First-principles data

crystal & symmetry & theory & result \\
\hline
InVF4 & C2/c & r2SCAN+U & maximum local moment m_max 1.52 μB; μ0M 0.00 T; energy change from FM to the most stable non-FM ordering -5 meV per magnetic atom \\
monoclinic Ca2Fe7O11 & C2/m, #12 & r2SCANh & maximum local moment m_max 3.80 μB; μ0M 0.00 T \\